Simulation summary

With r2SCAN with HSE06 band edges, we obtain for Sb-site Te (TeSb) in valentinite (antimony trioxide) a transition level above valence band (+1/-3) of 2.09 eV and a transition level below conduction band (+1/-3) of 1.10 eV.